First-principles data

We ran DFT-PBEsol on the rhombohedral ordered CdSe₀.₅Te₀.₅(112̄0) surface in R3m (film thickness 4.5 Å) and found that its average nearest-neighbor distance is 2.619 Å, its distance between the top and bottom atomic planes of the slab is 2.978 Å and its shortest interatomic distance is 2.569 Å.
We ran DFT-PBEsol on the (11-20) surface of GeSi3C3Sn in R3m (8.4 Å film) and found that its average nearest-neighbor distance is 1.952 Å, its distance between the top and bottom atomic planes of the slab is 8.673 Å and its shortest interatomic distance is 1.767 Å.
When the rock salt TiC(001) surface (film thickness 8.6 Å) is calculated with DFT-PBEsol, the average nearest-neighbor distance is 2.105 Å, the distance between the top and bottom atomic planes of the slab is 6.509 Å and the shortest interatomic distance is 2.069 Å.
When a (001) slab of Mo (roughly 8 Å in thickness, outermost Mo sites occupied by Au) is calculated with DFT-PBE, the average nearest-neighbor distance is 2.765 Å, the distance between the outermost atomic planes is 6.623 Å and the distance from a substituent to the closest unsubstituted atom of the slab is 2.868 Å.